Simulation summary

Task: estimate the r²SCAN+D3(BJ) result for Hg2Te2Se3S in Cm (+1.5% biaxial strain in the (001) plane).
Answer: lattice constant a 14.49 Å, lattice constant b 4.005 Å, lattice constant c 7.749 Å, density 6.989 g/cm³, mean distance to the nearest neighbour 2.557 Å and shortest distance from Se to its first shell of neighbours 2.516 Å